compound	case	theory	remark	result
hydrogen at the coincidence-lattice interface of iridium (111) with the nitrogen-terminated (111) face of TiN	one solute atom per 1.02 nm², matched at 16:13 surface cells, rotated by 13.9°, TiN strained by 0.8% and 0.8%	PBEsol	not checked against measurements; an idealized interface, with no sites tried inside the TiN	segregation energy from an interstitial site in bulk Ir (negative if bound) (most stable site) -1.09 eV
N at the fcc Ir Σ5 (210)[001] symmetric tilt GB	most stable interstitial site, one solute atom per 0.83 nm²	r²SCAN	this method missed its lab check	segregation energy from an interstitial site in bulk Ir (negative if bound) -1.22 eV